First-principles data

## atomic boron incorporated interstitially just below the Al-terminated (100) facet of NiAl, 1.5 B atoms/nm², lowest-energy site within 2.15 Å below the surface
rev-vdW-DF2 results
remark: this method missed its lab check on pure metals; a host atom moved far off its site; metastable, as a structure with a displaced host atom lies lower
energy referenced to boron adsorbed on the surface: 1.80 eV